DFT results

At the r2SCAN+rVV10 level, monoclinic Pt2MnSe6 (space group C2/m, no. 12) shows a magnetic moment per atom of 0.00 μB/atom.
According to r²SCAN, Ti3Sn (space group I4/mmm) has a density of electronic states at εF of 0.64 per eV per atom.
According to HSE06, trigonal TiNiAsO6 (space group P-31c, no. 163) has a computed minimum direct band gap of 0.80 eV.
At the r²SCAN level, orthorhombic PaNa3O4 (space group Fmmm, no. 69) shows an electron effective mass along c of 12 m0 and an electron effective mass along a of 28 m0.
According to r2SCAN+U, cubic ScMnBa2O6 (space group Fm-3m, no. 225) has a Fermi-level DOS projected onto Ba 5d orbitals (per eV per Ba atom) of 0.039, a Fermi-level DOS projected onto Mn 3d orbitals (per eV per Mn atom) of 0.017, a Fermi-level DOS projected onto Sc 3d orbitals (per eV per Sc atom) of 0.022 and a Fermi-level DOS projected onto O 2p orbitals (per eV per O atom) of 0.62.
At the r²SCAN level, tetragonal InYLa (space group I4mm, no. 107) shows an electron occupation of the 5d subshell per lanthanum atom of 2.2, a La 5d-band center vs. EF (occupied states) of -1.25 eV, an electron occupation of the 4f subshell per lanthanum atom of 0.1, a La 4f-band center vs. EF (occupied states) of -0.80 eV, an electron occupation of the 4d subshell per yttrium atom of 1.9 and an Y 4d-band center vs. EF (occupied states) of -1.29 eV.
At the r2SCAN+rVV10 level, Tl2TiI2Br4 (space group I4/mmm) shows an electron occupation of the 6s subshell per thallium atom of 2.0, a thallium 6s band centre (filled states only, valence band top at zero) of -4.13 eV, an electron occupation of the 6p subshell per thallium atom of 0.8, an electron occupation of the 3d subshell per titanium atom of 2.5, a titanium 3d band centre (filled states only, valence band top at zero) of -2.73 eV and an electron occupation of the 5p subshell per iodine atom of 5.2.
At the r²SCAN level, YAl2N3 (space group Cmc21) shows an electron effective mass of 0.63 m0.
At the r²SCAN level, Ba2LaTeO6 (space group I4/m) shows an abs(CQ) for La of 1.78 MHz, a max. NQR freq. (La) of 0.381 MHz, an electric field gradient Vzz at Te of 0.33 ×10²¹ V/m² and a tellurium electric field gradient (EFG) asymmetry parameter of 0.00.
At the HSE06 level, hexagonal NaK2P (space group P63/mmc, no. 194) shows a computed minimum direct band gap of 1.03 eV and a computed band gap with SOC of 1.01 eV.
At the r2SCAN+rVV10 level, C9H6O8Pb2 (space group P-1) shows a ratio of bulk to shear moduli (K/G) of 2.11, a longitudinal wave velocity of 3.45 km s⁻¹, a transverse sound velocity of 1.86 km s⁻¹, an average sound velocity of 2.08 km s⁻¹, a ΘD of 281 K and a minimal lattice thermal conductivity (k_min) of 0.83 W/(m K).
At the r²SCAN level, tetragonal Au4Ho (space group I4/m, no. 87) shows a bulk modulus K of 130 GPa.
According to r²SCAN, orthorhombic Zn5Mg7Sr (space group Imm2, no. 44) has a cell volume per atom of 19.9 Å^3/atom.
According to r2SCAN+U, tetragonal GaCoNiO4 (space group P4122, no. 91) has a ΔE to next VB (same spin) of 0.00 eV.
According to r²SCAN, orthorhombic TaLu3O7 (space group Cmcm, no. 63) has an electric field gradient Vzz at Ta of -19.4 ×10²¹ V/m², a tantalum electric field gradient (EFG) asymmetry parameter of 0.38, an abs(CQ) for Ta of 1485 MHz and a max. NQR freq. (Ta) of 314 MHz.
According to r2SCAN+rVV10, Sn3Bi4 (space group P-43m) has a Sn–Bi nearest-neighbor distance of 2.93 Å.
According to r2SCAN+rVV10, orthorhombic ThAuCsSe3 (space group Cmcm, no. 63) has an energy separation between the two highest valence bands of 0.25 eV.
According to r2SCAN+U, monoclinic Mn2Ba3Ge4O14 (space group C2, no. 5) has a NV (300 K) of 5.8e+20 per cm³, a ΔE to next VB (same spin) of 0.11 eV and an absolute energy difference between the majority- and minority-spin VBMs of 0.85 eV.
According to r2SCAN+rVV10, trigonal Ga6Cs2Ge3Te14 (space group P-3m1, no. 164) has an average QTAIM atomic volume of Cs of 41.6 Å^3, an average QTAIM atomic volume of Ga of 17.6 Å^3, an average QTAIM atomic volume of Ge of 19.7 Å^3 and an average QTAIM atomic volume of Te of 42.9 Å^3.
According to r2SCAN + spin-orbit coupling, monoclinic FrClF4 (space group C2/c, no. 15) has a spin-orbit-induced spin splitting in the valence band of 0.00 meV, a valence-band spin-splitting coefficient α of 0.00 eV Å, a magnitude of the conduction-band spin splitting of 0.00 meV and a coefficient α of the linear-in-k spin splitting in the conduction band of 0.00 eV Å.
At the r2SCAN+rVV10 level, tetragonal Bi2YbCaCs2 (space group P-4m2, no. 115) shows an average QTAIM atomic volume of Cs of 45.1 Å^3, an average QTAIM atomic volume of Ca of 17.1 Å^3, an average QTAIM atomic volume of Yb of 22.7 Å^3 and an average QTAIM atomic volume of Bi of 66.1 Å^3.
According to r²SCAN, rhombohedral tristrontium tungstate (space group R-3, no. 148) has a shear modulus G of 38.5 GPa, a Young's modulus E of 103 GPa, a Poisson ratio (ν) of 0.33, a crystallographic density Dx of 5.63 g/cc, an incompressibility K of 103 GPa and a universal anisotropic index of 0.33.
According to r²SCAN, tetragonal Ga3Pt4MgBa2 (space group P-4m2, no. 115) has a Pt–Ga nearest-neighbor distance of 2.56 Å, a Mg–Pt nearest-neighbor distance of 2.66 Å and a Ba–Pt nearest-neighbor distance of 3.41 Å.
At the r²SCAN level, tetragonal chromium monoboride shows an average QTAIM atomic volume of Cr of 8.6 Å^3 and an average QTAIM atomic volume of B of 7.8 Å^3.
At the r2SCAN+rVV10 level, monoclinic BiLi3I6 (space group C2, no. 5) shows a mh at 7° to [100] of 0.78 m0, a hole effective mass at 7° from the normal to the ab plane of 1.1 m0 and an effective mass of holes in the b direction of 1.6 m0.
According to r²SCAN, trigonal Cu2YNaP2 (space group P-3m1, no. 164) has a ΔEf of -0.85 eV/atom.
At the r²SCAN level, NaCl-type PaP shows an average QTAIM atomic volume of Pa of 20.8 Å^3 and an average QTAIM atomic volume of P of 23.5 Å^3.
According to r²SCAN, tetragonal ZnNi2Fe (space group I4/mmm, no. 139) has a volume dependence of the magnetic moment, ∂ln m/∂ln V of 0.46 and an incompressibility K of 182 GPa.
According to r²SCAN, Zr2RhAl3 (space group P63/mmc) has a lightness in the CIE L*a*b* color space of 77, a CIELAB a* (+ red, − green) of 0.00, a CIE 1976 b* coordinate of 5 and a CIELAB chroma C* of 5.
At the r²SCAN level, monoclinic In3Hg4Li4 (space group P2/m, no. 10) shows a (ρλ)_max (worst transport axis) of 16.5 ×10⁻¹⁶ Ω m².
According to r²SCAN, Sr2ZrO4 (space group Pbam) has a C44 of 74.7 GPa, a C55 of 44.5 GPa and a C66 of 68.7 GPa.
According to r2SCAN+U+rVV10, triclinic Sn2CrKBr8 (space group P-1, no. 2) has a width of the fully spin-polarized energy window below the VBM of 0.00 eV and a width of the fully spin-polarized energy window above the CBM of 1.20 eV.